Q: What does r2SCAN+U give for Li3CoMnO5 (C2/m)?
A: The electron density-of-states effective mass is 22 mₑ, the effective density of states in the conduction band at 300 K is 2.5e+21 cm⁻³, the energy difference from the first conduction band to the next with the same spin is 0.09 eV, the hole effective mass m_h* is 11 mₑ, the m_h* (DOS) is 9.2 mₑ and the VB effective density of states at 300 K is 7e+20 cm⁻³.

Q: What does DFT-r2SCAN give for La2Zn2Sn (P4/mbm, No. 127)?
A: The modulus of the zinc nuclear quadrupole coupling e²Qq/h is 12.4 MHz, the maximum zinc nuclear quadrupole resonance (NQR) frequency is 3.41 MHz, the V_zz(Sn) is -10.5 ×10²¹ V/m² and the electric field gradient asymmetry η at the tin nucleus is 0.00.

Task: estimate the DFT-r2SCAN result for Pd3ZnSb8 (R-3, No. 148).
Answer: V_zz(Pd) -1.91 ×10²¹ V/m², electric field gradient asymmetry η at the palladium nucleus 0.17, modulus of the palladium nuclear quadrupole coupling e²Qq/h 30.5 MHz and maximum palladium nuclear quadrupole resonance (NQR) frequency 9.10 MHz

Q: What does DFT-r2SCAN give for Y4Mg3Ir (P4/mmm)?
A: The ε_2^inter(3 eV) is 10 and the ε_2^inter(5 eV) is 6.5.